Computed values

rev-vdW-DF2//r2SCAN+rVV10 run on AlN(0001), with three F for every four top Al atoms, etch step *AlF2 + HCl(g) → *AlF2-Cl + H (on 1 N) (HCl splitting its H-Cl bond), A = 1.00 nm² per surface cell (remark: not checked against measurements; other bonds change too; the polar slab has an unscreened field; the product isn't quite the equation's) finished: energy of the product relative to the separated reactants = -0.48 eV
r2SCAN+rVV10 run on OH-terminated amorphous HfO₂ (6.7 OH nm⁻²), reaction Hf(NMe2)4 → HfC8H24N4(H)* (in which the surface's O-H bond parts, with what it took from the surface in brackets; Hf(NMe2)4 = tetrakis(dimethylamido)hafnium) at a full inhibitor layer of butylphosphonic acid (bound by BuPO3H2 + OH* → PC4H10O3* + H2O; 3.3 per nm²), slab cell with a surface area of 1.19 nm² (remark: not checked against measurements; a product has no bond to the surface, and might desorb; one patch of a glass that a learned potential made) finished: final-state energy with products adsorbed, relative to reactants at infinite separation = 0.15 eV